Simulation summary

When a neutral antimony self-interstitial in SnAlZr$_{10}$Sb$_{4}$ in C2 (32-atom host supercell) is calculated with GGA-PBEsol, the density of states within about 0.4 eV of the Fermi level is 0.689 states/eV per atom.